{"formula": "BCoRe", "sg": "Pnma, no. 62", "xc": "r²SCAN", "remark": "not checked against measurements; the lattice has imaginary phonons at 295 K in one or more functionals", "Re-s fraction of the projected DOS at the Fermi energy [%]": 1, "PDOS_Re-d(EF)/ΣPDOS(EF) [%]": 48, "Co p-state weight in the summed PDOS at EF [%]": 1, "PDOS_Co-d(EF)/ΣPDOS(EF) [%]": 45, "B-s fraction of the projected DOS at the Fermi energy [%]": 1, "B p-state weight in the summed PDOS at EF [%]": 5}